Calculated properties

| crystal | space group | case | theory | surface energy [J m-2] |
|---|---|---|---|---|
| BaNi2SnSb | P4/nmm | (100) surface, 9.0 Å film | r2SCAN meta-GGA | 0.8 |